DFT results

r²SCAN gives Sc5O (C2/c) a resistivity times mean free path along worst axis of 49.5 ×10⁻¹⁶ Ω m² and a spin polarisation of current of 4 %.
r²SCAN predicts that PbPtO2 (#74) has a formation energy of -0.91 eV/atom.